Computed values

Calculations on gallium arsenide in F-43m, #216 (sheared along [100] on (001), cell otherwise free to relax) with r²SCAN (remark: on a k-mesh that may miss the band edges) yield a theoretical band gap at 0% shear strain of 0.91 eV, a theoretical band gap at 1.4% shear strain of 0.85 eV, a theoretical band gap at 3.5% shear strain of 0.74 eV, a theoretical band gap at 7% shear strain of 0.52 eV, a theoretical band gap at 10.5% shear strain of 0.26 eV and a theoretical band gap at 14% shear strain of 0.00 eV.